## orthorhombic SnBa2Cs2Te (space group Pmc2_1), without spin polarization
r2SCAN meta-GGA results
calculated VBM–CBM gap: 0.28 eV